First-principles data

We ran DFT (PBE) on tetragonal La₂MgO₄ (No. 139) (+1.6% biaxial strain in the (001) plane, other dimensions held) (remark: doubtful) and found that its hole conductivity effective mass (directional harmonic mean) is 1.957 m_e.
We ran DFT-LDA on trigonal tellurium and found that its lowest optical-branch frequency at the BZ center (negative for an imaginary mode) is 81.29 1/cm.
When a two-dimensional structure of zinc thioaluminate (ZnAl₂S₄) is calculated with revPBE, the ionization potential is 5.12 eV.
When Ta2SiGe (Pmm2) (+1.5% uniaxial strain along [010], other dimensions held) is calculated with DFT (PBEsol) (remark: without LO-TO splitting), the maximum zone-center phonon frequency (no LO-TO splitting) is 356 1/cm.
When monoclinic ordered Hf₀.₅Zr₀.₅Se₂ (No. 11) is calculated with HSE06@PBE, the calculated band gap is 1.47 eV.
We ran DFT (PBEsol) on Ni3Si (Pm-3m) (+1.2% biaxial strain in the (111) plane) and found that its average v_F is 1.657 10⁵ m/s, its strain energy per atom is 4.223 meV per atom and its mean in-plane stress σ_∥ (positive = tensile) is 5.444 GPa.
We ran LDA (VWN) on cubic Cl₆NbZr (No. 225) and found that its N(E) within ~0.2 eV of E_F is 0.618 states/eV per atom.
When bcc Sn (Im-3m) (at 0.5 GPa) is calculated with DFT-LDA, the N(E) within ~0.4 eV of E_F is 0.551 states/eV per atom.
When trigonal Mg₂S₃Zn (No. 164) is calculated with DFT (PBE), the ρ is 3.336 g/cm³, the mean distance to the closest neighbouring atom is 2.584 Å, the lattice constant a is 3.670 Å, the unit-cell parameter c is 8.970 Å and the average distance from the S site to its 6 nearest neighbors is 2.593 Å.
When rhombohedral CNTi₂ (No. 166) is calculated with DFT (PBEsol), the N(E) within ~0.2 eV of E_F is 0.328 states/eV per atom.
When MnFe2Pd4Ni5 (P4mm) is calculated with PET-OMat-S (machine-learned potential), the G_H is 79.90 GPa, the Hill-averaged Young's modulus is 197.2 GPa, the elastic stiffness constant C11 is 197.8 GPa, the elastic stiffness constant C12 is 80.45 GPa, the elastic stiffness constant C13 is 94.36 GPa and the elastic stiffness constant C33 is 177.2 GPa.
We ran r2SCAN meta-GGA on triclinic Ag₂As₂HgMgS₆ (No. 1) (-0.75% uniaxial strain along [100]) and found that its hole conductivity effective mass (directional harmonic mean) is 1.115 m_e, its strain energy per atom is 0.231 meV per atom and its stress along the uniaxial loading direction (positive for tension) is -0.408 GPa.
We ran DFT (PBEsol) on monoclinic H₂KO₃PTe (No. 8) and found that its bulk modulus K is 20 GPa.
We ran PW91 on zinc(II) oxide (ZnO) and found that its average electron effective mass is 0.16 m_e. In experiments on ZnO (P63mc), the electron mass is 0.24 m_e (298 K).
We ran PET-OMat-S (machine-learned potential) on rhombohedral AlN₅Sc₃Y (No. 160) and found that its elastic stiffness constant C44 is 122.5 GPa, its ν (Hill average) is 0.231, its longitudinal wave speed c_L in a polycrystal is 8.803 km s⁻¹, its S-wave velocity of the polycrystalline material is 5.206 km s⁻¹ and its Debye temperature from elastic constants is 759.9 K.
We ran rev-vdW-DF2 on rhombohedral ordered Si₃.₅Ge₀.₅C₃ (No. 160) (at 3 GPa) and found that its relative volume change is -2.095 %.
When SnGe (P3m1) is calculated with MS2, the N(E) within ~0.2 eV of E_F is 0.100 states/eV per atom.
We ran r2SCAN meta-GGA on tetragonal Al₂NbNi₉ (No. 123) (+1.5% uniaxial strain along [100]) and found that its V/N is 11.3 Å3/atom.
We ran r2SCAN meta-GGA on hexagonal yttrium orthoaluminate (No. 194) (-1.6% uniaxial strain along [1-100]) and found that its average electron effective mass is 0.41 m_e.
We ran DFT (PBE) on NbSiC2 (P63mc) and found that its lattice constant a is 3.224 Å, its unit-cell parameter c is 11.05 Å, its ρ is 4.841 g/cm³ and its mean distance to the closest neighbouring atom is 1.967 Å.
We ran rSCAN on rhombohedral potassium lutetium sulfide (KLuS₂) (No. 166) and found that its average electron effective mass is 0.52 m_e.
When monoclinic Fe₅Ni₃Pt₂ (No. 10) (at 8 GPa) is calculated with PET-OMat-S (machine-learned potential), the V/N is 11.3 Å3/atom.
When trigonal ordered Sn₀.₁₂₅Si₀.₈₇₅C (No. 156) is calculated with SevenNet-0 (machine-learned potential), the lowest optical-branch frequency at the BZ center (negative for an imaginary mode) is 71.46 1/cm.
We ran DFT (PBEsol) on Cu3Au-type Pt₃Sn (-0.75% biaxial strain in the (110) plane) and found that its N(E) within ~0.2 eV of E_F is 0.295 states/eV per atom, its average v_F is 3.109 10⁵ m/s, its strain energy per atom is 1.669 meV per atom and its mean in-plane stress σ_∥ (positive = tensile) is -2.210 GPa.